{"formula": "C16H18O4", "sg": "P-1", "xc": "r2SCAN+rVV10", "minimum C–H interatomic distance [Å]": 1.09, "minimum C–O interatomic distance [Å]": 1.21, "C–C nearest-neighbor distance [Å]": 1.50}
{"formula": "ScAgAlSn", "sg": "Pmmm", "xc": "r2SCAN meta-GGA", "remark": "metallic, and in good metals electrons carry most of the heat", "carrier thermal conductivity at 300 K according to the Wiedemann–Franz law [W m⁻¹ K⁻¹]": 65, "B/G": 1.82, "longitudinal sound velocity [km s⁻¹]": 4.83, "transverse sound velocity [km s⁻¹]": 2.72, "average sound velocity [km s⁻¹]": 3.03, "TD [K]": 336, "minimum lattice thermal conductivity [W m⁻¹ K⁻¹]": 0.79}
{"formula": "Hf2ZrSnN", "sg": "Cmcm", "xc": "r2SCAN meta-GGA", "(ρλ)_max (worst transport axis) [×10⁻¹⁶ Ω m²]": 39.2}
{"formula": "ordered Hg0.5Zn0.5Te", "sg": "Pmc2_1", "xc": "r2SCAN+rVV10", "calculated band gap Eg [eV]": 0.55}
{"formula": "Cu6Au2Zn3", "sg": "P-1", "xc": "r2SCAN meta-GGA", "electronic density of states at the Fermi level N(EF) [per eV per atom]": 0.34}
{"formula": "Ba3Pd2Sb3", "sg": "Cmcm", "xc": "r2SCAN+rVV10", "density of states at the Fermi energy including spin-orbit interaction [per eV per atom]": 0.23}
{"formula": "In2UMoO8", "sg": "Cmmm", "xc": "HSE06 hybrid DFT", "calculated band gap Eg [eV]": 1.23}
{"formula": "CsCuInP6O18", "sg": "P-1", "xc": "r2SCAN+U", "total magnetic moment per atom [μ_B/atom]": 0.04}
{"formula": "YCo2B2", "sg": "P-1", "xc": "r2SCAN meta-GGA", "n(Y 4d) per atom summed over filled states": 2.0, "occupied Y 4d band centre relative to EF [eV]": -3.12, "n(Co 3d) per atom summed over filled states": 7.8, "occupied Co 3d band centre relative to EF [eV]": -2.31, "n(B 2p) per atom summed over filled states": 2.6, "occupied B 2p band centre relative to EF [eV]": -3.74}
{"formula": "Ti5Te8", "sg": "C2/m", "xc": "HSE06 hybrid DFT", "calculated band gap Eg [eV]": 0.09}
{"formula": "Fr2ReI6", "sg": "Fm-3m", "xc": "HSE06 hybrid DFT", "calculated band gap Eg [eV]": 2.11}
{"formula": "Nb3Co4Ga2", "sg": "P-3m1", "xc": "r2SCAN meta-GGA", "electronic density of states at the Fermi level N(EF) [per eV per atom]": 0.41}
{"formula": "L12 Hf3Al", "xc": "r2SCAN meta-GGA", "bulk elastic modulus [GPa]": 113}
{"formula": "TlSrSeI", "sg": "R3m", "xc": "r2SCAN + SOC", "valence-band spin splitting [meV]": 20, "spin-splitting coefficient αVB [eV Å]": 0.35, "CB spin splitting [meV]": 250, "k-linear conduction-band spin-splitting coefficient [eV Å]": 0.74}
{"formula": "Mn6Ga2N", "sg": "P4/mmm", "xc": "r2SCAN meta-GGA", "n(N 2p) per atom summed over filled states": 4.4, "occupied N 2p band centre relative to EF [eV]": -6.15}
{"formula": "In2Ga3Sn", "sg": "C2/c", "xc": "r2SCAN meta-GGA", "unscreened free-electron (Drude) plasma energy [eV]": 8.21, "minimum Drude plasma frequency over polarization directions [eV]": 7.61, "lowest plasmon frequency [eV]": 12.51, "negative of the ratio of the real to the imaginary part of the permittivity at 633 nm": 1.7, "percentage of solar radiation absorbed by an opaque slab [%]": 11, "daylight transmittance of a 10 nm film [%]": 11}
{"formula": "Ca2LaNi9", "sg": "R-3m", "xc": "r2SCAN meta-GGA", "total magnetic moment per atom [μ_B/atom]": 0.19}
{"formula": "CeSBr3", "sg": "C2/m", "xc": "r2SCAN+U", "S–S nearest-neighbor distance [Å]": 1.98, "minimum Ce–Br interatomic distance [Å]": 2.83}
{"formula": "VFePdPt", "sg": "I-4m2", "xc": "r2SCAN meta-GGA", "density of states at the Fermi energy including spin-orbit interaction [per eV per atom]": 0.67}
{"formula": "NaZn2AlSe4", "sg": "I-42m", "xc": "r2SCAN+rVV10", "ΔE_hull [meV per atom]": 55, "atomisation energy per atom [eV per atom]": 3.35, "mass density [g/cm³]": 4.26}
{"formula": "Cs3GaTe4", "sg": "Imm2", "xc": "r2SCAN+rVV10", "Fermi-level DOS projected onto Ga 4s orbitals (per eV per Ga atom)": 0.001, "Fermi-level DOS projected onto Ga 4p orbitals (per eV per Ga atom)": 0.007, "Fermi-level DOS projected onto Te 5s orbitals (per eV per Te atom)": 0.014, "Fermi-level DOS projected onto Te 5p orbitals (per eV per Te atom)": 0.77}
{"formula": "Sr4LaIn5", "sg": "P4/mmm", "xc": "r2SCAN meta-GGA", "n(In 5p) per atom summed over filled states": 2.5, "occupied In 5p band centre relative to EF [eV]": -1.26}
{"formula": "TaNb2Al2", "sg": "P4/mbm", "xc": "r2SCAN meta-GGA", "reflectance at 450 nm [%]": 48, "reflectance at 550 nm [%]": 48, "reflectance at 633 nm [%]": 48, "reflectance at 650 nm [%]": 49}
{"formula": "RbTlCuI3", "sg": "Cmcm", "xc": "r2SCAN+rVV10", "average Bader charge of Rb [e]": 0.82, "average Bader charge of Tl [e]": 0.59, "average Bader charge of Cu [e]": 0.36, "average Bader charge of I [e]": -0.59}
{"formula": "Sc2ZrGaC", "sg": "P4/mmm", "xc": "r2SCAN meta-GGA", "electronic density of states at the Fermi level N(EF) [per eV per atom]": 0.37}
{"formula": "Ta5Ga2Sn", "sg": "Fmmm", "xc": "r2SCAN meta-GGA", "unscreened free-electron (Drude) plasma energy [eV]": 2.97, "minimum Drude plasma frequency over polarization directions [eV]": 2.48, "lowest plasmon frequency [eV]": 19.88, "percentage of solar radiation absorbed by an opaque slab [%]": 46, "daylight transmittance of a 10 nm film [%]": 22, "energy width ΔE of the hyperbolic window [eV]": 0.00}
{"formula": "Li2LaIO6", "sg": "R-3", "xc": "HSE06 hybrid DFT", "calculated band gap Eg [eV]": 4.90}
{"formula": "PdCuAu4", "sg": "C2/m", "xc": "r2SCAN meta-GGA", "magnitude of e²qQ/h at the Cu site [MHz]": 3.55, "maximum copper nuclear quadrupole resonance (NQR) frequency [MHz]": 2.00}
{"formula": "Na3BrCl2", "sg": "P-3m1", "xc": "r2SCAN meta-GGA", "electron eff. mass (ab plane) [m₀]": 0.39, "effective electron mass in the c direction [m₀]": 0.38}
{"formula": "Ti2PdPt", "sg": "P4/mmm", "xc": "r2SCAN meta-GGA", "formation energy per atom [eV per atom]": -0.78}
{"formula": "TlPb8O4Br9", "sg": "P4/n", "xc": "r2SCAN shifted to the HSE06 gap + SOC", "refractive index at 589 nm (E ⊥ c)": 2.44, "nc(589 nm)": 2.40}
{"formula": "Lu2HgS4", "sg": "Fd-3m", "xc": "r2SCAN meta-GGA", "VB1–VB2 splitting [eV]": 0.00}